Calculated properties

r²SCAN run on triclinic Fe13Ge2 (space group P-1) finished: maximum atomic magnetic moment μ_max = 2.81 μ_B, magnetisation μ0M = 2.17 T, magnitude of the spin polarization at the Fermi level = 32 %, ferromagnetic stabilization energy relative to the lowest competing magnetic order = 77 meV per magnetic atom
HSE06 fit to orders run on monoclinic Ba2VO4 (space group P2_1/c), transition: Curie finished: θCW (HSE06, fit to magnetic configurations) = -1 K
r²SCAN run on La2GdO3 (space group Immm) finished: maximum atomic magnetic moment μ_max = 6.90 μ_B, magnetisation μ0M = 0.00 T, magnitude of the spin polarization at the Fermi level = 0.00 %, ferromagnetic stabilization energy relative to the lowest competing magnetic order = -13 meV per magnetic atom
derived from diffusion Monte Carlo on cohesion (with LDA's fixed nodes) and from the RPA on formation and cohesion (on r2SCAN's orbitals) run on trigonal BaMg2P2 (space group P-3m1) finished: amount by which the random phase approximation underestimates the cohesive energy = 0.08 eV atom⁻¹
r²SCAN run on monoclinic KTlSiSe3 (space group C2/m) finished: computed band gap = 2.2 eV
r2SCAN+rVV10 run on rhombohedral aluminum carbide finished: mass density = 2.99 g/cc, signed distance to the hull of all other phases (positive above) = -225 meV atom⁻¹, cohesive energy per atom = 5.67 eV atom⁻¹ [experiment: density 3 g/cm³ (X-ray density, X-ray diffraction)]
r²SCAN run on (10-12) trigonal Cr5Ga surface (space group P-3m1) finished: specific surface energy = 2.2 J/m2
HSE run on cubic NaTl2InF6 (space group Fm-3m) finished: computed minimum vertical gap between the valence and conduction bands = 5.49 eV
HSE run on 6H-BaTcO3 finished: computed band gap = 2.9 eV
r²SCAN run on hexagonal LaZnSn (space group P6_3/mmc) finished: magnetic moment = 0.0 μ_B/atom
r2SCAN+rVV10 run on monoclinic NaSbS2 (space group C2/c), (111) surface finished: specific surface energy = 0.4 J/m2
r²SCAN run on cubic Dy4NiTl (space group F-43m) finished: volume per atom = 26 Å^3/atom